DFT results

Hf2Ta2Ru (space group I4/mmm) was studied in DFT (r2SCAN), where its shear modulus equals 71.4 GPa, its Young's modulus equals 188 GPa, its Poisson ratio equals 0.32, its density equals 14.9 g/cm³, its hydrostatic bulk modulus equals 171 GPa and its universal anisotropy index equals 0.03.
Rb2K2ZnP2 (space group R-3m) was studied in r2SCAN+SOC, where its valence spin splitting equals 0.00 meV, its valence spin splitting coefficient α equals 0.00 eV Å, its conduction spin splitting equals 0.00 meV and its conduction spin splitting coefficient α equals 0.00 eV Å.
Within DFT (r2SCAN), Zr4TaZn3 (space group P4/mmm) is found to have a states at the Fermi level per eV per atom of its element (Zr 4d) of 0.77, a states at the Fermi level per eV per atom of its element (Ta 5d) of 1.15 and a states at the Fermi level per eV per atom of its element (Zn 3d) of 0.011.
Within DFT (r2SCAN), ordered ScMg2.5Zn0.5 (space group Amm2) is found to have a plasma frequency of 3.99 eV, a rms Fermi velocity of 4.29 ×10⁵ m/s, a resistivity times mean free path of 14.6 ×10⁻¹⁶ Ω m², a lowest plasma frequency of 3.64 eV, a highest plasma frequency of 4.19 eV and a resistivity times mean free path along best axis of 13.9 ×10⁻¹⁶ Ω m².
Within DFT (r2SCAN), LaIr2SnP (space group P4/nmm) is found to have a shear modulus of 63.2 GPa, a Young's modulus of 166 GPa, a Poisson ratio of 0.32, a density of 11.4 g/cm³, a hydrostatic bulk modulus of 151 GPa and a universal anisotropy index of 0.08.
Within r2SCAN+rVV10, C6H4BrCu2N5 (space group Cc) is found to have a bulk modulus of 35 GPa.
Within DFT (r2SCAN), Sc3Ir2In3 (space group P-62m) is found to have a field gradient Vzz (Sc) of 5.27 ×10²¹ V/m², a field gradient's asymmetry (Sc) of 0.31, a quadrupole coupling size (Sc) of 28.0 MHz, a highest NQR line (Sc) of 5.95 MHz, a field gradient Vzz (In) of -9.92 ×10²¹ V/m² and a field gradient's asymmetry (In) of 0.80.
RbGe2SbCl8 (space group P-1) was studied in r2SCAN+rVV10, where its quadrupole coupling size (Ge) equals 72.7 MHz, its highest NQR line (Ge) equals 12.1 MHz, its field gradient Vzz (Sb) equals -11.5 ×10²¹ V/m², its field gradient's asymmetry (Sb) equals 0.33, its quadrupole coupling size (Sb) equals 150 MHz and its highest NQR line (Sb) equals 44.2 MHz.
Within r2SCAN+U, Ba2MnPtO6 (space group P-3m1) is found to have an electron density of states mass of 3.8 m_e, an effective density of conduction states at 300 K of 1.8e+20 per cm³, a distance to the next conduction band of its spin of 0.01 eV, a hole mass of 3.2 m_e, a hole density of states mass of 7.2 m_e and an effective density of valence states at 300 K of 4.8e+20 per cm³.
Y2MnC2 (space group Pnma) was studied in r2SCAN+SOC, where its magnetic anisotropy constant equals 0.062 MJ/m³ and its magnetic anisotropy energy equals 0.030 meV per magnetic atom.
YNbB4 (space group P6/mmm) was studied in DFT (r2SCAN), where its mean interband ε2 from 800 to 2500 nm equals 28.
Within DFT (r2SCAN), Pr2HfS5 (space group Pnma) is found to have a shear modulus of 42.9 GPa, a Young's modulus of 110 GPa, a Poisson ratio of 0.28, a density of 5.93 g/cm³, a hydrostatic bulk modulus of 79.1 GPa and a universal anisotropy index of 0.58.
V2MnFe (space group Fm-3m) was studied in DFT (r2SCAN), where its permittivity at 633 nm (ε1) equals 3.7 and its permittivity at 633 nm (ε2) equals 20.
Within r2SCAN shifted to the HSE06 gap, SrAgBiF6 (space group P42nm) is found to have a refractive index at long wavelengths of 1.57, an electronic permittivity of 2.47, a refractive index at 589 nm of 1.59, a birefringence at long wavelengths of 0.035, a birefringence at 589 nm of 0.036 and a Abbe number of 44.
RbBa2V2F11 (space group I4/mmm) was studied in r2SCAN+U, where its electron mass (in the ab plane) equals 17 m_e.
Sr3Th2PuN6 (space group C2/m) was studied in DFT (r2SCAN), where its effective density of valence states at 300 K equals 3.5e+19 per cm³, its distance to the next valence band of its spin equals 0.08 eV and its distance to the valence top of the other spin equals 0.56 eV.
FrYMnTe3 (space group Cmcm) was studied in DFT (r2SCAN), where its mean spins with what they induce (Mn) equals 4.9 μB.
Within DFT (r2SCAN), ScZrCu2 (space group P4/mmm) is found to have a unscreened plasma energy of free electrons of 3.82 eV, a least unscreened plasma energy over polarisations of 3.08 eV, a lowest plasmon of 13.33 eV, a plasmonic quality −ε1/ε2 at 633 nm of 0.29, a sunlight absorbed by an opaque piece of 41 % and a daylight through a 10 nm film of 40 %.
KPuBr5 (space group C2/c) was studied in r2SCAN+rVV10, where its formation energy equals -1.7 eV/atom.
Within hybrid DFT (HSE06), Sr2NiSbO6 (space group I4/m) is found to have a theoretical band gap of 1.3 eV.
Ba2Pt4InSb3 (space group P-4m2) was studied in DFT (r2SCAN), where its permittivity at 633 nm (ε1) equals -2.9 and its permittivity at 633 nm (ε2) equals 16.
Within r2SCAN+U+rVV10, K3NaCr2Br9 (space group P-3m1) is found to have a theoretical least direct gap of 0.22 eV.
Sr2MgGa3Sn4 (space group P-4m2) was studied in DFT (r2SCAN), where its shear modulus equals 12.4 GPa, its Young's modulus equals 34.1 GPa, its Poisson ratio equals 0.38, its density equals 5.47 g/cm³, its hydrostatic bulk modulus equals 45.9 GPa and its universal anisotropy index equals 2.1.
La2ZnNiO6 (space group C2/m) was studied in r2SCAN+U shifted to the HSE06 gap, where its refractive index at 589 nm (at 48° from a) equals 2.96, its refractive index at 589 nm (along b) equals 2.99 and its refractive index at 589 nm (at 13° from c) equals 3.04.
Co9Ge4B2 (space group I-42m) was studied in DFT (r2SCAN), where its log moment slope with log volume equals 1.65 and its hydrostatic bulk modulus equals 203 GPa.
Within r2SCAN shifted to the HSE06 gap, vaterite-type YBO3 (space group C2/c) is found to have an onset of direct absorption at 1 per μm of 7.35 eV, a theoretical onset above band gap of 0.17 eV, an onset of direct absorption at 10 per μm of 7.69 eV, a direct absorption at 589 nm of 0.00 per μm and an efficiency of an ideal solar cell 0.5 μm thick by direct absorption of 0.0 %.
Within DFT (r2SCAN), ZrPtZn (space group Pnma) is found to have a quadrupole coupling size (Zn) of 9.72 MHz and a highest NQR line (Zn) of 2.67 MHz.
Within DFT (r2SCAN), La3PdAg2In3 (space group P-62m) is found to have a quadrupole coupling size (Pd) of 46.2 MHz, a highest NQR line (Pd) of 13.9 MHz, a field gradient Vzz (Ag) of 11.4 ×10²¹ V/m², a field gradient's asymmetry (Ag) of 0.00, a field gradient Vzz (In) of 6.26 ×10²¹ V/m² and a field gradient's asymmetry (In) of 0.46.
CuGaSeS (space group Cc) was studied in DFT (r2SCAN), where its hole mass (at 14° from the normal to the bc plane) equals 0.32 m_e, its hole mass (along b) equals 1.0 m_e and its hole mass (at 14° from c) equals 1.8 m_e.
Ba2MgMoO6 (space group Fm-3m) was studied in DFT (r2SCAN), where its highest NQR line (O) equals 0.245 MHz.
ScFeCo2Sb2 (space group Pmn21) was studied in DFT (r2SCAN), where its magnetisation equals 0.34 T and its spin polarisation at Fermi level equals 96 %.
Within r2SCAN+rVV10, BaAsS2 (space group C2) is found to have a formation energy of -1.3 eV/atom.